compound, system, theory, frequency of the lowest Γ-point optical mode (negative values denote imaginary frequencies) [cm-1]
beta1-Ni3Si, "(111) biaxial strain, ε = +3.6%", PBEsol, 163.7